Computed values

We ran r2SCAN+rVV10 on the (110) face of C8H10BaN2O7 (space group C2/c) (H termination above BaHO) and found that its surface energy is 0.63 J/m².
When V_{Sb} in Al4SbAs3 (space group P-43m) is calculated with DFT-HSE06 (remark: further charges may be stable), the transition level above valence band (+3/+1) is 0.12 eV, the transition level below conduction band (+3/+1) is 1.24 eV, the transition level above valence band (+1/-1) is 0.99 eV and the transition level below conduction band (+1/-1) is 0.37 eV.
When the (101) face of RbLaF4 (space group Pnma) (Rb termination above F and F, from the bulk band edges) is calculated with DFT-r2SCAN, the ionization potential is 7.36 eV.
We ran DFT-HSE06 on Mn_{i} in m-hafnia and found that its emission width at 300 K (electron capture at charge +3) is 0.66 eV.